Computed values

As$_{2}$CdSn$_{2}$ [I4$_{1}$/amd, tetragonal] was studied in r2SCAN+rVV10, where its shear modulus of elasticity equals 19 GPa and its Young's modulus of elasticity equals 51 GPa.
TiW7 [Im-3m] was studied in DFT-r2SCAN, where its shear modulus of elasticity equals 132 GPa and its Young's modulus of elasticity equals 345 GPa.